First-principles data

Q: What does r²SCAN with half a core hole give for an O atom (neighbours Zn at 1.95 Å (which has 5 O), Zn at 1.98 Å (4 O), Zn at 1.99 Å (4 O), Zn at 2.02 Å (4 O)) in a-Ga-Zn-O (cation ratio Ga:Zn = 1:5) (melt-quench model no. 3, without defects, 1 eV smearing, energy calibration from the experimental ZnO peak position) (remark: not checked against measurements; a learned potential made the glass)?
A: The O K-edge absorption intensity at the top of peak 1 of 4 (as a cross section) is 1.01 Mb, the peak absorption cross section at the oxygen K edge (2nd peak out of 4) is 0.82 Mb, the σ_abs at the 3rd of 4 O K-edge peaks is 0.80 Mb and the photoabsorption cross-section σ at O K-edge peak 4 of 4 is 0.51 Mb.

Task: estimate the r²SCAN result for an O atom (bonded to 2 Ga and 1 Zn; 2.66 Å from the defect) at an O vacancy holding two H (charge +2; as one H on metal and a hydroxyl; the missing O was bonded to 2 Ga and 1 Zn; nearest metals Ga at 1.7 Å, Ga at 1.9 Å, Zn at 2.3 Å, Zn at 2.7 Å and Ga at 3.4 Å) in amorphous Ga-Zn oxide (Ga:Zn = 1:1) (remark: not checked against measurements; a learned potential made the glass; without the cell's charged background, about 0.2 eV higher per unit of positive charge; with the core hole its sign may differ).
Answer: initial-state O 1s core-level binding energy shift relative to the O average in the defect-free film 0.33 eV and initial-state O 1s core-level shift (CLS) from the same atom's binding energy in the pristine structure 0.26 eV

Q: What does rev-vdW-DF2 give for gaseous W(C5H4tBu)2Cl2 (from the crystal with space group P21, hypothetical packing copied from the Mo analogue)?
A: The molecular dipole moment is 6.47 D, the minimum harmonic wave number is 36 cm⁻¹, the d_avg(W–Cl) is 2.457 Å and the d_avg(W–C) is 2.320 Å.

Task: estimate the LAK on r²SCAN geometries result for a Zn atom (bonded to 4 O; 3.48 Å from the defect) at interstitial H (charge -1; as H on metal; nearest metals Zn at 1.7 Å, In at 1.9 Å, Zn at 2.2 Å, Zn at 3.3 Å and Zn at 3.3 Å) in amorphous In-Ga-Zn oxide (In:Ga:Zn = 5:1:6) (remark: such values missed their lab check; a learned potential made the glass; usually not the lowest form at this charge).
Answer: nuclear quadrupole coupling constant C_Q of ⁶⁷Zn 22.0 MHz

Q: What does HSE06 on r²SCAN geometries give for a Ga atom (bonded to 4 O; 3.38 Å from the defect) at interstitial H (charge -1; as H on metal; nearest metals Zn at 1.6 Å, In at 2.2 Å, Zn at 2.6 Å, Ga at 2.7 Å and Ga at 3.1 Å) in amorphous InGaZnO_x (In/Ga/Zn molar ratio 1/3/6) (remark: such values missed their lab check; a learned potential made the glass; usually not the lowest form at this charge; includes a lasting rearrangement of the glass; the sign means little, as η is near 1)?
A: The ⁷¹Ga quadrupole coupling C_Q (eQV_zz/h) is -14.7 MHz.

Task: estimate the PBE0-D3(BJ)//ωB97X-D3(BJ) result for the gas-phase abstraction SiH(N(CH3)2)3 + H → SiH(N(CH2)(CH3))(N(CH3)2)2 + H2.
Answer: ΔH of reaction at 298 K -49.1 kJ/mol

Task: estimate the ωB97M-V/SMD//B3LYP-D4 result for the first transition state in the aqueous cleavage of the In-N bond of In(OH)F(H2O)-NHIn(OH)2(H2O) (a cluster model of InN) by HF (3 further explicit waters, etchant at 1 mol/L, a path on which the metal first binds the new group; at this point: In-F forms).
Answer: Wiberg bond index of the In–N bond to the leaving group 0.47, IAO charge on the central In atom 1.55 e, IAO charge on the leaving N -0.99 e and forming-bond In–F Wiberg index 0.16

Task: estimate the harmonic transition-state theory on RPBE//rev-vdW-DF2 result for the reaction Rh(EtCp)(chd)* + O* → Rh(EtCp)* + cyclo[CH(O)CHCH2CH2CHCH]* on Rh(100) (chd: 1,3-cyclohexadiene) (remark: the path may rise further; only an estimate, as no saddle converged).
Answer: log10(k_f/s⁻¹) at 200 °C, per site at unit coverages 1.8, log10(k_f/s⁻¹) at 300 °C, per site at unit coverages 3.7, log10(k_f/s⁻¹) at 400 °C, per site at unit coverages 5.0 and log10 of the reverse rate constant in s⁻¹ at 300 °C, per site at unit coverages -8.4

Q: What does rev-vdW-DF2 give for CH3 adsorbed on Ru(10-15) precovered with 1.2 dmpd per nm² (1.69 nm² cell, dmpd: 2,4-dimethylpentadienyl)?
A: The minimum bond length from adsorbed-species carbon to surface ruthenium is 2.14 Å and the length of the longest C-H bond within the adsorbed species is 1.15 Å.

Q: What does DD-PBE0 on HSE06 geometries give for a defect pair of a silicon dopant on a gallium site and a silicon dopant on a gallium site in GaP (charge +1, spin 1/2, about C2v symmetry, nucleus: P with 1 Si at 2.27 Å and 3 Ga at 2.37 to 2.39 Å, 2.27 Å from the atom with the most spin, mean of 2 alike)?
A: The site spin magnetisation (Voronoi-cell integration) is 0.071 electrons.

Task: estimate the r²SCAN+rVV10 result for a surface Ta atom (bonded to 5 N, and to O of the adsorbate; 0.4 Å below the adsorbate-free surface's top heavy atom; one of 2 alike) beside intact adsorbed O3 on adsorbate-free cubic-phase TaN(100) with structural distortion (θ = 0.65 nm⁻²) (remark: the thin slab distorts; the surface is metastable, as it has a lower form; at best metastable, as a reacted form is lower).
Answer: distance from Ta to its nearest bonded N neighbour 2.20 Å, largest bond length d(Ta–N) 2.38 Å and interatomic distance of the Ta-O bond (substrate to adsorbate) 1.94 Å

Q: What does r²SCAN on r²SCAN+rVV10 geometries give for the reaction Si-C + HCl → Si-Cl + H-C of one molecule with one Si-C bond in amorphous SiOCN with 11% H (modelled as Si40O40N18C10H14) (at one 2.03 Å bond picked for a low transition state, with the attacked Si bonded to 1 O, 1 N and 2 C, and the leaving C to 4 Si at angles of 99°, 115° and 116° to the bond) (remark: barely checked against measurements; the glass is a bond-switching model; probably about 0.2 eV too low, to judge by coupled cluster on molecules; the highest of 2 saddles)?
A: The reaction barrier measured from the free molecule and the empty glass is 1.14 eV and the E_TS − E(lowest state of the molecule beside the bond) is 1.44 eV.

Q: What does r²SCAN+rVV10//rev-vdW-DF2 give for solid Zn(C8H14NO)2 (C8H14NO has SMILES CC([O-])=CC(C)=NC(C)C) (molecular crystal, space group Iba2, 4 formula units per primitive cell) (remark: the same calculation in rev-vdW-DF2 missed its lab check on differences between like compounds; melting and decomposition are ignored)?
A: The decimal logarithm of the saturated vapour pressure in Pa at 25 °C is -6.6, the decimal logarithm of the saturated vapour pressure in Pa at 125 °C is -0.4, the decimal logarithm of the saturated vapour pressure in Pa at 175 °C is 1.6, the decimal logarithm of the saturated vapour pressure in Pa at 225 °C is 3.2 and the T_subl at p_sat = 1 Torr is 463 K.

Task: estimate the HSE result for a defect pair of a scandium dopant on a hafnium site and a zirconium dopant on a hafnium site in ferroelectric orthorhombic HfO2 (charge 0, spin 1/2, about C1 symmetry, nucleus: Sc with 7 O at 2.11 to 2.30 Å, part of the defect, 2.16 Å from the atom with the most spin) (remark: not checked against measurements; the electron may be partly the host's own).
Answer: ⁴⁵Sc quadrupolar coupling constant C_Q 9.45 MHz and asymmetry parameter η 0.71

Task: estimate the optB88-vdW//rev-vdW-DF2 result for the reaction Hf(HN(CH3)2)(N(CH3)2)Cp(NH)* → Hf(N(CH3)2)Cp(NH)* + HN(CH3)2* on Hf/N-terminated HfN(100) (remark: the same calculation in rev-vdW-DF2 missed its lab check).
Answer: forward barrier E_a,fwd, referenced to the adsorbed reactant 0.09 eV

Q: What does r²SCAN molecular dynamics give for one impact of a neutral 50 eV Ar atom on hydrogen-terminated silicon (100) in the 2×1 reconstruction (one H at each end of every dimer) (incident at 55° from the normal, on a line that passes 1.07 Å from H 1.4 Å above the top and 1.85 Å from Si at the top, slab at 0 K) (remark: not checked against measurements; a longer run might end differently; one trajectory, not a mean)?
A: The number of the slab's original bonds that stay broken between surviving atoms after relaxing is 8 and the number of new bonds in the slab between the atoms that remain, after relaxing is 9.